First-principles data

compound, symmetry, method, remark, result
Mg₄PtCu, I422, r²SCAN, -, average volume per atom 18.1 Å³/atom
Sc₂NiZn, P4/mmm, r²SCAN, -, Ni NQCC (absolute value) 1.55 MHz; position of the highest-frequency peak in the nickel NQR spectrum 0.776 MHz; Zn-site V_zz 0.16 ×10²¹ V/m²; Zn-site field-gradient asymmetry parameter 0.00; Zn NQCC (absolute value) 0.463 MHz; position of the highest-frequency peak in the zinc NQR spectrum 0.139 MHz
CsPaUO₆, Imma, r2SCAN shifted to the HSE06 gap, -, static refractive index n(0) 1.93; ε_∞ 3.73; RI at 589 nm 1.98; long-wavelength birefringence 0.006; Δn(589 nm) 0.003; Abbe no. 25
Ca₂ZnBiSb, Pmmn, r²SCAN, -, non-SOC r2SCAN band gap 0.12 eV
Ra₂PtAmO₆, Fm3̄m, r²SCAN, -, distance between the nearest platinum and oxygen atoms 2.04 Å; distance between the nearest americium and oxygen atoms 2.21 Å; distance between the nearest radium and oxygen atoms 3.00 Å
RaSr2Se3, P-3m1, r2SCAN+rVV10 shifted to the HSE06 gap, -, static refractive index n(0) 2.18; ε_∞ 4.74; RI at 589 nm 2.29; long-wavelength birefringence 0.011; Δn(589 nm) 0.017; Abbe no. 13
NdSm₃S₆, P2₁/m, HSE06, 4f levels left out, theoretical minimum direct energy gap 1.79 eV
BiMnSe2Cl, C2/m, r2SCAN+rVV10, -, hull distance 15 meV atom⁻¹; E_coh 3.44 eV per atom; mass density 6.14 g/cm3; energy of formation including the spin-orbit interaction -0.841 eV per atom